{"formula": "hydrogen-terminated Ge(111) surface", "case": "neutral S atom on Ge's site, 1.25 nm² cell", "xc": "HSE06-D3(BJ)//r²SCAN+rVV10", "remark": "r2SCAN+rVV10 missed its lab check", "segregation energy from the eighth atomic layer to the top atomic layer, with that site's H gone to the gas as ½ H2 (negative if favourable) [eV]": -1.16}